Al2SeSCl2 [Pm]
functional: PBEsol+D3(BJ)
minimum optical phonon frequency ω_min at the Γ point (imaginary modes negative): 65.23 cm^-1
photon energy at which the absorption coefficient reaches 10 μm⁻¹: 4.216 eV
589 nm reflectivity: 15.37 %
refractive index n (λ = 589 nm): 2.290
extinction coefficient at 589 nm: 0.000
refractive index n (λ = 193 nm): 2.032

gallium vanadate [Cmcm]
functional: MACE-MPA-0 (machine-learned potential)
minimum optical phonon frequency ω_min at the Γ point (imaginary modes negative): 135.0 cm^-1

ThFe2Si2 [I4/mmm], -3.6% uniaxial strain along [100], other dimensions held
functional: DFT-r2SCAN
minimum optical phonon frequency ω_min at the Γ point (imaginary modes negative): 139.6 cm^-1

MoSiC2 [P-4m2]
functional: DFT (LDA)
minimum optical phonon frequency ω_min at the Γ point (imaginary modes negative): 203.4 cm^-1

TaCo4Al3 [I4/mmm]
functional: SevenNet-l3i5 (machine-learned potential)
minimum optical phonon frequency ω_min at the Γ point (imaginary modes negative): 118.6 cm^-1

WFe2Ni5 [I4/mmm]
functional: DFT-PBEsol
minimum optical phonon frequency ω_min at the Γ point (imaginary modes negative): 89.50 cm^-1

CuAuBiSn2 [P3m1]
functional: DFT-PBEsol
minimum optical phonon frequency ω_min at the Γ point (imaginary modes negative): 51.73 cm^-1

Na3Nb2S11 [C2/c]
functional: PET-OMAD-S (machine-learned potential)
minimum optical phonon frequency ω_min at the Γ point (imaginary modes negative): -33.14 cm^-1